Calculations on YHS (P-6m2) (carriers: holes, per-atom: 0.1) with r²SCAN yield a superconducting temperature with 0.1 holes per atom in r2SCAN of 10.5 K, a superconducting temperature by anisotropic theory with 0.1 holes per atom in r2SCAN of 10.7 K, an electron-phonon coupling λ with 0.1 holes per atom in r2SCAN of 0.72 and a logarithmic mean energy of the phonons that couple with 0.1 holes per atom in r2SCAN of 26.8 meV.
With r²SCAN, we obtain for a (021) slab of hafnium tin oxide (HfSnO4) (Pmc21) a surface energy of 1.04 J/m².
Calculations on GeSi (P-3m1) (temperature: 300) with HSE yield a lattice thermal conductivity along c at 300 K by the Boltzmann equation in HSE06 of 20.95 W/(m K).
With r2SCAN+U, we obtain for calcium cobalt scandium oxide (Ca5Co2Sc2O12) (C2) a density of 3.90 g/cm³ and an energy above competing phases of 71 meV/atom.
With Boltzmann equation in r2SCAN+rVV10, we obtain for Cs2CdGeTe4 (C2/c) (temperature: 300) a mean width of the phonons, as a share of their frequency, at 300 K by the Boltzmann equation in r2SCAN of 12.81 %.
With r2SCAN, from the optical spectrum, we obtain for calcium yttrium oxide (Ca3YO4) (R-3m) a plasma energy of the free electrons of 3.32 eV.
With r²SCAN, we obtain for strontium neodymium telluride (SrNd3Te4) (P63mc) a mean ε2 of the transitions between bands from 800 to 2500 nm of 19.6, a mean absorption of a small sphere in water from 700 to 1350 nm of 18.8 μm² per μm³ and a mean absorption of a small sphere in water from 400 to 700 nm of 16.9 μm² per μm³.
With r2SCAN+rVV10, we obtain for InSbS3 (P21/m) a formation energy of -0.52 eV per atom.
Calculations on α-BiTaO4 with HSE yield a magnetic moment of 0.00 μB per atom.
With r²SCAN, we obtain for PbZn2Pt2O8 (Pnnm) a shear modulus of 54 GPa and a Young's modulus of 147 GPa.
With HSE, we obtain for CsAgSiTe3 (Cmme) a computed band gap of 1.66 eV.
With HSE, we obtain for thorium osmium antimonide (ThOs4Sb12) (Im-3) a computed least direct gap of 1.10 eV.
Calculations on scandium rhenium carbide (Sc3ReC4) (Immm) with phonons alone in r2SCAN, at 300 K yield a mean free path of electrons at 300 K in r2SCAN of 11.8 nm.
With HSE, we obtain for lanthanum zinc niobium nitride (LaZn2NbN4) (I-42m) a computed band gap of 2.49 eV.
With Boltzmann equation in r2SCAN+rVV10, we obtain for cesium indium arsenide (Cs3InAs2) (Pbca) (temperature: 300) a mean lattice thermal conductivity at 300 K by the Boltzmann equation in r2SCAN of 0.24 W/(m K), a lattice thermal conductivity in its worst direction at 300 K by the Boltzmann equation in r2SCAN of 0.22 W/(m K), a ratio of the best direction's lattice thermal conductivity to the worst's at 300 K by the Boltzmann equation in r2SCAN of 1.14 and a mean width of the phonons, as a share of their frequency, in r2SCAN with dispersion forces at 300 K of 6.6 %.
Calculations on iron cobalt aluminum silicide (FeCoAlSi) (F-43m) with GGA-PBEsol yield a magnetic moment of 0.00 μB per atom.
Calculations on a (010) slab of NaGeNbO5 (Cc) with r2SCAN+rVV10 (remark: perhaps lowered by a distortion) yield a surface energy of 1.43 J/m².
Calculations on ScGa (Pm-3m) with r2SCAN+rVV10 yield a density of 5.17 g/cm³, an energy above competing phases of 44 meV/atom, a cohesive energy of 4.27 eV/atom and a states at Fermi level of 0.39 per eV per atom.
Calculations on a (101) slab of lithium strontium aluminum antimonide (LiSrAlSb2) (P2/m) with r²SCAN yield a surface energy of 0.52 J/m².
With HSE06, of the electrons alone, at long wavelengths, we obtain for zirconium titanium nitride (Zr2TiN4) (Pnma) a birefringence of 0.205 and a refractive index of 3.088.
Calculations on In3O3N (R-3m) with HSE yield a computed least direct gap of 1.34 eV and a computed band gap with spin-orbit coupling of 1.34 eV.
Calculations on the (331) surface of Ti2VTc (Fm-3m) with r²SCAN yield a surface energy of 2.48 J/m².
With r2SCAN+rVV10, we obtain for bismuth aluminum sulfide (BiAl2S4) (P4/nnc) a magnetic moment of 0.00 μB per atom.
Calculations on Be2AsN3 (Imm2) (temperature: 300) with r²SCAN yield a lattice thermal conductivity along c at 300 K by the Boltzmann equation in r2SCAN of 85.96 W/(m K).